DFT results

Au2P2Se3S in P1; vdW-DF-cx; E_form 0.0 eV per atom